Computed values

an interstitial metal atom, Mo, in organosilicate low-k dielectric (SiCOH) with [CH3]/[Si] = 2/3 (charge state 0, averaged over cells) was studied in r2SCAN meta-GGA (remark: the glass is a bond-switching model; a saddle is unconfirmed), where its q_Bader(Mo) at the migration saddle equals 0.38 e, its total magnetization at the diffusion saddle point equals 4 μB, its first-neighbor distance of Mo at the saddle point for migration equals 1.92 Å and its elastic strain energy of the glass network at the migration transition state equals 0.80 eV.

gaseous Al(N(CH3)2)2Cl was studied in PBE0-D3(BJ), where its central Al to ligand N bond distance equals 1.766 Å, its central Al to ligand Cl bond distance equals 2.104 Å, its q_IAO(Al) of the central atom equals 1.14 e and its Q_Bader(Al), central atom equals 2.42 e.

one W atom on free-standing monolayer 1T-TiS2 with two S vacancies, one in each face and as close as they can be was studied in r2SCAN+rVV10 (remark: not checked against measurements; the empty opening is metastable; a trap on the path costs more to leave; assumes that the spin changes freely), where its activation energy for penetration of the sheet from the site where it lands equals 1.13 eV.

An O atom (bonded to 1 In and 2 Ga; 3.09 Å from the defect) at an O vacancy (charge +2; the missing O was bonded to 1 In and 2 Ga; nearest metals Ga at 1.9 Å, Ga at 2.0 Å, In at 2.4 Å, Ga at 3.3 Å and Ga at 3.5 Å) in amorphous InGaZnO4 of low density (4.75 g/cm³) was studied in r2SCAN meta-GGA (remark: such values missed their lab check; a learned potential made the glass), where its nuclear quadrupole coupling constant C_Q of ¹⁷O equals 6.13 MHz and its η_Q equals 0.29.

Within r2SCAN meta-GGA, F on O's site in amorphous In-Ga-Zn oxide (In:Ga:Zn = 5:1:3) (remark: a learned potential made the glass; not checked against measurements; the sites that gave a value needn't be typical) is found to have a SD over sites of the energy of incorporation from ½F2 into an existing oxygen vacancy (charge 0 before, +1 after, Fermi level at the conduction band edge) of 0.36 eV and a SD over sites of the energy of incorporation from ½F2 into an existing oxygen vacancy (charge +2 before, +1 after, Fermi level at the conduction band edge) of 0.36 eV.

Hf(MeCp)2Me(OMe) adsorbed on bare Cu(111) (adsorbed as the whole molecule, 0.67 per square nanometre) was studied in r2SCAN+rVV10 (remark: this method missed its lab check), where its binding energy to the surface (negative if bound) equals -1.19 eV.

The reaction Ru(tmm)(CO)3 → Ru(tmm)(CO)2* + CO* (Ru(tmm)(CO)3 = tricarbonyl(trimethylenemethane)ruthenium) at a full inhibitor layer of pivalic acid (bound by tBuCOOH → C5H9O2* + ½ H2; 3.8 per nm²), less one molecule per cell, on clean (0001) facet of Ru (1.57 nm² supercell, gas pressure 10 Pa) was studied in transition-state theory on r2SCAN+rVV10 (remark: not checked against measurements; from a constrained structure, not a true saddle; the inhibitors move aside, over an unknown barrier; the rate leaves out the wait in a deeper state, so may be far too fast; the top may be a constrained point on the way into the layer; with estimated vibrations), where its log10 A (s⁻¹), reaction from the adsorbed state, 250 °C equals 12.1 and its log10(k/s⁻¹) from the adsorbed state at 250 °C equals 6.3.

The recoil ejection of Ge from the surface of bare Ge(111), with adatoms and rest atoms (2×2) (kick along the outward normal to the Ge atom, which has 3 Ge-Ge bonds to the surface and lies 0.73 Å below the highest atom, 1.66 nm² cell at 0 K, one trajectory after a recoil of 6.187 eV) was studied in r2SCAN molecular dynamics, where its highest force resisting the escape of Ge from the surface equals 3.53 eV/Å, its vertical distance risen by Ge at the point of strongest force equals 1.01 Å, its polar emission angle as the Ge comes clear of the surface equals 1 degrees, its kinetic energy of the outgoing germanium atom transverse to the surface normal as it comes free equals 0.00 eV, its slab kinetic energy as the Ge atom clears the surface equals 0.28 eV and its maximum atomic displacement in the slab as the Ge atom clears the surface equals 0.51 Å.

Within r2SCAN+rVV10, the Wulff shape of θ (C2/m) Al2O3 (bare, built from the faces (-201), (001), (010), (100)) (remark: not checked against measurements) is found to have an area share of the (100) faces of 46 %, an area share of the (001) faces of 9 %, an area share of the (-201) faces of 23 % and an area share of the (010) faces of 23 %.

an isolated pair of neutral Ga and Sb atoms (lowest electronic state found, relative to the separate atoms) was studied in scalar-relativistic LDA (remark: not checked against measurements), where its energy relative to the separated atoms at R = 0.3 Å equals 9581.5 eV, its energy relative to the separated atoms at R = 0.35 Å equals 6439.9 eV, its energy relative to the separated atoms at R = 0.4 Å equals 4537.7 eV, its energy relative to the separated atoms at R = 0.45 Å equals 3218.3 eV, its energy relative to the separated atoms at R = 0.5 Å equals 2292.1 eV and its energy relative to the separated atoms at R = 0.6 Å equals 1255.4 eV.

Carbon at an interstitial site in GaSb was studied in r2SCAN+rVV10, where its QTAIM charge of the C atom with the defect in the +1 charge state equals -1.25 e, its QTAIM charge of the C atom with the defect in the 0 charge state equals -1.36 e and its QTAIM charge of the C atom with the defect in the -1 charge state equals -1.37 e.

Within r2SCAN meta-GGA, an oxygen interstitial adjacent to an oxygen interstitial in monoclinic ZrO2 (charge +2, C1 symmetry, atom: the defect's O with the longer distance to its nearest O, with 1 O and 3 Zr as neighbours) is found to have a highest single-atom vibrational wavenumber with all other atoms frozen of 661 cm-1, a single-atom vibrational frequency along the axis of intermediate stiffness with all other atoms frozen of 417 cm-1 and an Einstein-oscillator wavenumber ν̃_E for one atom vibrating along its axis of smallest force constant in an otherwise rigid lattice of 241 cm-1.

Within r2SCAN meta-GGA, interstitial H next to interstitial H in 2H-WSe2 [P63/mmc] (2H polytype, at the measured lattice, charge 0, Ci but nearly C2h symmetry, local vibrational mode: the 4th highest of 5, mainly a rattling of the whole H2 molecule) is found to have a fraction of the mode's kinetic energy on one of the two H atoms of the defect of 0.49, an E_kin(atom)/E_kin(mode) for the other of the two H atoms in the defect of 0.48 and a tilt of the oscillation direction away from the c-axis for one of the two H atoms of the defect complex of 90 degrees.

the reaction MoH2Cp2* + O* → MoH2(cyclo[CCHCHCHCH])(Cp)* + OH* on Mo(110) precovered with 11.4 O per nm² (1.75 nm² cell) was studied in harmonic transition-state theory on rev-vdW-DF2 (remark: this method missed its lab check on clean surfaces' barriers; the layer rearranges into a lower form than its reference; the layer has a lower arrangement that the search missed; the layer rearranges into a higher form than its reference, and a lower one may exist; may be too fast, as any rise to the separated fragments isn't counted), where its log10(k_f/s⁻¹) at 200 °C, per site at unit coverages equals 0.2, its log10(k_f/s⁻¹) at 300 °C, per site at unit coverages equals 2.7 and its log10(k_f/s⁻¹) at 400 °C, per site at unit coverages equals 4.5.

Within r2SCAN + T-matrix and Boltzmann transport, Ga on C's site in 4H-SiC [P63mc] (4H polytype, hexagonal (h) C site, charge -1, no free-carrier scattering, averaged over directions) (remark: this method missed its lab check on dopants that give free carriers; the defect's scattering is probably a little low) is found to have a phonon thermal conductivity at 300 K and a defect density of 1 × 10¹⁷ cm⁻³ of 426 W/m·K, a lattice thermal conductivity at 300 K for a defect concentration of 1 × 10¹⁸ cm⁻³ of 405 W/m·K, a lattice thermal conductivity (LTC) with 1 × 10^19 defects/cm^3 at T = 300 K of 321 W/m·K and a κ_L at 300 K with 1 × 10²⁰ defects/cm³ of 175 W/m·K.

The reaction HfCp(NMe2)3 → Hf(C5H5)(NMe2)2* + NMe2* (HfCp(NMe2)3 = (cyclopentadienyl)tris(dimethylamido)hafnium) at a full inhibitor layer of butylamine (bound by BuNH2 → C4H10N* + ½ H2; 6.1 per nm²), less one molecule per cell, on clean (110) facet of W (1.48 nm² supercell, gas pressure 10 Pa) was studied in transition-state theory on optB88-vdW//r2SCAN+rVV10 (remark: not checked against measurements; from a constrained structure, not a true saddle; the final products' energy is unknown; with estimated vibrations), where its log10 of the site-normalised net rate (s⁻¹) at 150 °C, parallel reactions not considered equals -85.7, its log10 of the site-normalised net rate (s⁻¹) at 250 °C, parallel reactions not considered equals -70.7 and its log10 of the site-normalised net rate (s⁻¹) at 350 °C, parallel reactions not considered equals -60.5.

Within rev-vdW-DF2, the reaction SiH3SiH2* → SiH3* + SiH2* on Ni(111) (remark: not checked against measurements) is found to have a reaction energy with each species adsorbed separately of -1.28 eV.

wurtzite GaN with Sc on 16.7% of the cation sites ((0001) film at -1% biaxial strain, one quasi-random Ga40Sc8N48 cell) was studied in r2SCAN meta-GGA (remark: the same calculation in HSE06 missed its lab check), where its computed band gap (counting any defect levels) equals 2.8 eV.

Within HSE06 on r2SCAN geometries, a Zn atom (neighbours O at 1.93, 1.97 and 2.03 Å; nearest metal Zn at 2.89 Å; 1.68 Å from the defect) with the most spin in its sphere at an O vacancy (charge +1; the missing O was bonded to 1 In and 3 Zn; nearest metals Zn at 1.7 Å, Zn at 1.9 Å, In at 2.1 Å, Zn at 2.5 Å and Ga at 3.6 Å) in a-InGaZnO (In:Ga:Zn = 1:1:4) (remark: a learned potential made the glass; it may ionize in a larger cell; this form is never the stable one in HSE06) is found to have an atomic s spin population ρ_s in the PAW sphere of 0.056 electrons, a p component of the local spin magnetization in the PAW sphere of 0.044 electrons and a d contribution to the atomic spin moment inside the PAW sphere of 0.010 electrons.

Within r2SCAN meta-GGA, a freestanding [100]-oriented nanowire, 1.06 nm in diameter, of Ta [Im-3m] (16 atoms per unit cell, T = 300 K, transport along the wire axis, projected onto atomic spheres) (remark: magnetic here, unlike the bulk, perhaps spuriously; another spin state competes) is found to have a fraction of the ballistic conductance carried by undercoordinated atoms of 84.0 %.

Within r2SCAN+rVV10, polar orthorhombic (Pca21) HfO2 with Yb on 6.25% of the cation sites and compensating vacancies on 1.56% of the O sites (stress-free, one quasi-random Hf30Yb2O63 cell, single domain, axis 1 the long one and 3 along the polarization as counted from fluorite) (remark: not checked against measurements) is found to have an elastic modulus C11 of 393 GPa, an elastic modulus C22 of 401 GPa, an elastic modulus C33 of 397 GPa, an elastic modulus C23 of 132 GPa, an elastic modulus C13 of 120 GPa and an elastic modulus C12 of 155 GPa.

Within r2SCAN+rVV10, a substrate-free brookite-type TiO2 film ((100) orientation, 6 cation layers) (indexed with a = 9.2 Å, b = 5.4 Å, c = 5.1 Å, coverage of 3 HF per 28 Å² on each surface) (remark: the same calculation in HSE06 missed its lab check; some molecules are loosely bound and turn easily; sensitive to the arrangement of H; the k-mesh can miss a band edge) is found to have an ionisation energy from the bulk band edge (mean of both faces) of 7.97 eV.

the gas-phase dissociation S(OH)(OEt)⁻ (rearranged) → S(OEt) + OH⁻ was studied in ωB97M-V//ωB97X-D3(BJ) (remark: not checked against measurements), where its 0 K dissociation energy equals 2.59 eV.

Within rev-vdW-DF2//r2SCAN+rVV10, the reaction O-[C4H12NSi]* + Hf(MeCp)2Me(OMe) → O-Hf(MeCp)2(OMe)* + [C4H12NSi]Me (Hf(MeCp)2Me(OMe) = methoxo(methyl)bis(methylcyclopentadienyl)hafnium) at a full inhibitor layer of bis(dimethylamino)dimethylsilane (bound by SiMe2(NMe2)2 + H* → SiC4H12N* + C2H7N; 2.1 per nm²), less one molecule per cell, on a-SiO2 slab with 4.1 surface OH per nm² (1.45 nm² supercell) (remark: not checked against measurements; a higher saddle may lie on the way; from a constrained structure, not a true saddle; one patch of a glass that a learned potential made; the reference layer relaxed to a lower form; the slab has a lower form) is found to have a ΔE_TS (vs. separated reactants) of 2.13 eV and an activation energy E_a referenced to the adsorbed state of 2.99 eV.